Within DFT (r2SCAN), Mg_Ga at the Sb core of the 30° Shockley partial dislocation in GaSb (F-43m, No. 216) (Burgers vector 1/6⟨112⟩, line along ⟨110⟩, glide plane (111), core structure: glide set, with its core atoms paired along the line, one defect per 17.3 Å of line) (remark: this method missed its lab check in Si; includes the potential of a charged line, which depends on the cell) is found to have a defect–dislocation interaction energy at defect charge q = -1, with attraction counted as positive of 0.46 eV.
Within rev-vdW-DF2, RhF₆ on the (111) surface of rhodium precovered with 15.9 zinc atoms per nm² (1.01 nm² cell) (remark: this method missed its lab check on clean surfaces; it may split as it lands) is found to have an adsorption energy E_ads (negative = bound) of -5.23 eV.
Within DFT (r2SCAN), the antipolar Pbca phase of Hf₀.₅Zr₀.₅O₂ with 12.5% Ti substitution on the cation sublattice (clamped to the polar phase's (001) plane at +2% biaxial strain, in its own lowest orientation, one quasi-random Hf14Zr14Ti4O64 cell) (remark: not checked against measurements) is found to have a shortest lattice parameter of the pseudocubic cell of 4.901 Å, an intermediate edge length of the pseudocubic cell of 5.109 Å and a largest pseudocubic lattice parameter of 5.371 Å.
An O atom (bonded to 4 In; 3.51 Å from the defect) at interstitial H (charge +1; as a hydroxyl; nearest metals In at 2.6 Å, In at 2.7 Å, In at 2.7 Å, In at 2.9 Å and In at 2.9 Å) in amorphous In2O3 was studied in DFT (r2SCAN) (remark: such values missed their lab check; a learned potential made the glass), where its ¹⁷O QCC (C_Q) equals 2.99 MHz and its asymmetry ηQ of the quadrupole coupling tensor equals 0.45.
A Zn atom (bonded to 4 O at 1.92 to 2.08 Å; 4.5 Å from the defect's centre; 1.4 Å into the amorphous SiO2 from the interface) at an O vacancy with added N (charge +5; 2.1 Å into the amorphous InGaZnO4 from the interface) in a stack of amorphous SiO2 on amorphous InGaZnO4 was studied in HSE06 ΔSCF (remark: atoms' shifts narrowly missed their lab check; one small model of the interface; includes a wider rearrangement of the stack; an unsure alignment; atoms move off their sites; the passivant doesn't stay bonded at the defect; includes this model's interface dipole), where its ΔBE(Zn 2p) vs. the interior mean of defect-free amorphous InGaZnO₄ equals 1.84 eV.
Within RPBE//rev-vdW-DF2, SiH₂CH₃_ad on the Si-terminated (112) facet of tetragonal MoSi₂ in the presence of 16.9 preadsorbed silicon atoms per nm² (1.24 nm² cell) (remark: the same calculation in rev-vdW-DF2 missed its lab check on clean surfaces; the surface itself rearranges; the layer rearranges into a lower form than its reference) is found to have a formation energy (gas-phase references: CH₄, SiH₄, H₂) of 0.11 eV and a change in adsorbate binding energy from the clean surface (positive = weakened, negative = strengthened) of 0.27 eV.
Within DD-r2SCAN, Li on Ga's site next to interstitial F in wurtzite GaN (P63mc) (net spin 1 μB at charge -2 and 0 μB at charge -3) (remark: the pair isn't bound at some charges) is found to have a mass-weighted atomic displacement between the relaxed -2 and -3 charge states of 2.61 amu^½ Å and a maximum ionic displacement between the -2 and -3 charge states of 0.36 Å.
An O atom (bonded to 2 Ga and 1 Zn; 3.86 Å from the defect) at an O vacancy (charge +2; the missing O was bonded to 4 Zn; nearest metals Zn at 2.2 Å, Zn at 2.5 Å, Zn at 2.6 Å, Ga at 3.3 Å and Ga at 3.6 Å) in amorphous In-Ga-Zn oxide (In:Ga:Zn = 1:1:2) was studied in DFT (r2SCAN) (remark: not checked against measurements; a learned potential made the glass; without the cell's charged background, about 0.2 eV higher per unit of positive charge; with the core hole its sign may differ), where its ΔEB(O 1s, initial state) with respect to the pristine-film O average equals 0.04 eV and its ΔEB(O 1s, initial state) with respect to the same site in the defect-free cell equals 0.00 eV.
an O vacancy with 2 N in place of 2 O beside it near the interface of Al2O3 on As-terminated In0.5Ga0.5As(001) (1.0 Å into the amorphous Al2O3 from interface 1, the upper As-terminated (001) face of In0.5Ga0.5As against Al2O3) was studied in HISS (remark: one site in one model; a metastable level in HSE06; includes a wider rearrangement of the stack; the same calculation in HSE06 missed its lab check), where its ε(-1/-2) − E_VBM, In₀.₅Ga₀.₅As equals 0.23 eV.
Within BEEF-vdW on rev-vdW-DF2 geometries, an ordered monolayer of the amine C4H11N (R-NH2 → RNH2*, R = butyl) on uncoated ZrN(100) substrate (4.77 molecules per nm², 1 per cell) (remark: this kind of calculation missed its lab check; such changes were mostly too negative; its size may be too small, as electrons can leak through the layer) is found to have a coating-induced work function change of -0.62 eV.
Within LAK with a full core hole on r2SCAN geometries, an O atom (neighbours Ga at 1.81 Å (which has 4 O), Ga at 1.86 Å (4 O), In at 2.12 Å (6 O); 2.06 Å from the defect) at an O vacancy (charge +2; the missing O was bonded to 1 In and 2 Ga; nearest metals Ga at 2.3 Å, Ga at 2.4 Å, In at 2.6 Å, Zn at 2.8 Å and Ga at 3.1 Å) in In-Ga-Zn oxide (amorphous, 2:3:1 metal atomic ratio) (1 eV broadening, energy scale calibrated to ZnO's measured peak) (remark: not checked against measurements; a learned potential made the glass; includes a lasting rearrangement of the glass) is found to have an O K-edge XANES peak height (absolute cross section, peak 1 of 2) of 1.45 Mb and an O K-edge XAS intensity at the top of peak 2 of 2 (as a cross section) of 0.61 Mb.
Within ωB97M-V/SMD//B3LYP-D4, the aqueous cleavage of the Cd-Se bond of Cd(OH)(H2O)2-SeH (a cluster model of CdSe) by acid hydrolysis with H3O⁺ (3 further explicit waters, etchant at 1 mol/L, hydrolysis) (remark: this method missed its lab check; the change with temperature is unreliable; a structure keeps a stray imaginary mode; the metal has fewer neighbors than in many solids, so may react far more easily than its film; the metal may hold too few waters; ωB97M-V's barriers on metals are below measured ones) is found to have an effective activation Gibbs energy at 80 °C (maximum rise above the lowest preceding minimum, reactants included) of 49.0 kJ/mol, a log10 k (Eyring, per bond, k in s⁻¹, 80 °C, 1 M etchant) of 5.6, an effective activation Gibbs energy at 160 °C (maximum rise above the lowest preceding minimum, reactants included) of 49.3 kJ/mol and a log10 k (Eyring, per bond, k in s⁻¹, 160 °C, 1 M etchant) of 7.0.
The reaction O-SiH(NMe2)2* + Me2NNH2 → O-SiH(NMe2)(NHNMe2)* + HNMe2 (co-reactant's ligand exchange; following O-H* + SiH(NMe2)3 → O-SiH(NMe2)2* + HNMe2; the grafted Si is bonded to one O of the surface) on α-cristobalite SiO₂(101) with a single-silanol density of 4.9 nm⁻² (1.63 nm² cell) was studied in r2SCAN+rVV10, where its zero-point correction to the barrier height measured from the adsorbed reactants equals 0.06 eV, its vibrational zero-point contribution to the saddle-point energy relative to the reactants at infinite separation equals 0.10 eV, its ZPE correction to the pre-reaction adsorption energy equals 0.04 eV and its ZPE contribution to ΔE_rxn (separated products relative to separated reactants) equals -0.03 eV.
Within transition-state theory on PBEsol, Nb/Ta(110), single adatom at a close-packed step (remark: the same calculation in r2SCAN+rVV10 missed its lab check on barriers) is found to have a k_edge per path for hopping along the step foot (T = 25 °C) of 24000 s⁻¹, a k_edge per path for hopping along the step foot (T = 100 °C) of 980000 s⁻¹, a k_edge per path for hopping along the step foot (T = 250 °C) of 6.7e+07 s⁻¹ and a k_edge per path for hopping along the step foot (T = 400 °C) of 7e+08 s⁻¹.
Titanium in an interstitial position in cubic BAs (charge +1, 3 unpaired electrons) was studied in DFT (r2SCAN), where its separation between the titanium atom and each of its 4 nearest boron atoms equals 2.16 Å, its Ti–B stretching force constant for the 4 nearest B neighbors equals 6.8 eV/Å², its separation between the titanium atom and each of its 6 nearest arsenic atoms equals 2.54 Å and its Ti–As stretching force constant for the 6 nearest As neighbors equals 7.3 eV/Å².
InP (F-43m) with 6.25% of the In atoms replaced by Hg (1.2×10²¹ cm⁻³) (periodic array of neutral dopants, at the undoped r2SCAN+rVV10 lattice, no spin-orbit coupling) was studied in HSE06 on r2SCAN geometries (remark: this method missed its lab check), where its blue shift of the absorption edge equals 0.363 eV, its m*h,opt equals 0.511 mₑ and its plasma energy Ep without background dielectric screening equals 1.82 eV.
Within r2SCAN+rVV10, a parallel bilayer of GaSe-type AlS on PtS2 in AbC BccB stacking (sites lettered from the bottom, anions in capitals, strained to a common lattice) (remark: not checked against measurements) is found to have a valence-band maximum (VBM) energy referenced to the upper vacuum level, at a fraction 0.27 of the path from Γ to K of -6.209 eV, a projected weight of the highest-energy valence band state on layer 1 from the bottom of 50 %, a projected weight of the highest-energy valence band state on layer 2 from the bottom of 50 %, an EC − E_vac (vacuum above, CBM at k = Γ + 0.46(M − Γ)) of -4.517 eV, a share of the CBM partial charge density in layer 1 from the bottom of 98 % and a share of the CBM partial charge density in layer 2 from the bottom of 2 %.
Within PBEsol (partly with r2SCAN force constants) + T-matrix and Boltzmann transport, titanium on the aluminum site in wurtzite AlN (P6₃mc, No. 186) (charge -1, 2 unpaired electrons, no free-carrier scattering, 1e20 defects/cm³) (remark: the same calculation in r2SCAN missed its lab check on dopants that give free carriers; the defect's scattering is probably a little low; leaves out scattering by the defect's spin or reorientation) is found to have a mean defect-induced phonon scattering rate at 2 THz of 1.0 ns⁻¹, a mean defect-induced phonon scattering rate at 3 THz of 9.9 ns⁻¹, a mean defect-induced phonon scattering rate at 4 THz of 130 ns⁻¹, a mean defect-induced phonon scattering rate at 6 THz of 170 ns⁻¹, a mean defect-induced phonon scattering rate at 8 THz of 110 ns⁻¹ and a mean defect-induced phonon scattering rate at 12 THz of 96 ns⁻¹.
N on the O site near the interface of SiO₂ on Si₃N₄ (0.3 Å into the amorphous Si3N4 from interface 2, at a site bonded to 2 Si, Fermi level at the VBM of amorphous Si3N4, against N2 molecules and O2 molecules) was studied in DFT (r2SCAN) (remark: one site in one model; not checked against measurements), where its defect formation energy in charge state +1 equals 5.26 eV, its defect formation energy in charge state 0 equals 4.90 eV and its defect formation energy in charge state -1 equals 5.81 eV.
Within hybrid DFT (HSE06), tungsten on the gallium site in beta-Ga₂O₃ (charge +1, spin 1, on the Ga site with 6 O at a mean 2.00 Å, about C1 symmetry, nucleus: W with 6 O at 1.95 to 2.11 Å, part of the defect and with the most spin) (remark: transition-metal guests' couplings missed their lab check; much of the isotropic part may be the PAW potential's error; the PAW potential made test molecules' isotropic parts too large; the orbital term is left out, and may be large; the isotropic part lacks core polarization; in a test radical the isotropic part was over 25% off the all-electron value) is found to have an isotropic component of the ¹⁸³W hyperfine interaction of -152 MHz.
Within harmonic transition-state theory on rev-vdW-DF2, the reaction MoO2(acac)2* → MoO2(CH3C(O)CC(CH3)O)(acac)* + H* on Mo(110) precovered with 9.1 O per nm² (1.75 nm² cell, acac: acetylacetonate) (remark: this method missed its lab check on clean surfaces' barriers; the barrier may be too high, as the path starts above the reactants' lowest state; may be too fast, as any rise to the separated fragments isn't counted) is found to have a log10 of the forward rate constant in s⁻¹ at 200 °C of 1.7, a log10 of the forward rate constant in s⁻¹ at 300 °C of 3.7, a log10 of the forward rate constant in s⁻¹ at 400 °C of 5.2 and a log10 of the reactive uptake coefficient at 300 °C, excluding site blocking by the layer of 0.0.
Within HSE06 at r2SCAN's lattice, germanium on the zirconium site complexed with carbon on the oxygen site in baddeleyite (ZrO₂) (charge +2, at a 3-fold site of O, C1 symmetry, local vibrational mode: the 2nd highest of 2) (remark: its lab check passed, but had no case like this) is found to have an ω_harm of 1392 cm-1.
Within ωB97M-V with measured sublimation enthalpies and rev-vdW-DF2's formation energy of the solid, the formation of solid TiSi₂ from Ti(C₆H₆)₂(g) and 2 SiH₄(g) with release of C₆H₆(g), 3 C₂H₂(g) and 4 H₂(g) (remark: this method missed its lab check) is found to have a heat of reaction at 298 K (ΔH) of 3.70 eV.
the intermediate in the aqueous oxidation of the Ge-Ge bond of Ge(GeH3)(OH)2-GeH3 (a cluster model of germanium) by H2SO5 (3 further explicit waters, etchant at 1 mol/L, its parts already together, multistep oxidation; at this point: adduct) was studied in B3LYP-D4/C-PCM, where its Ge–Ge_LG distance (LG: leaving group) equals 2.448 Å.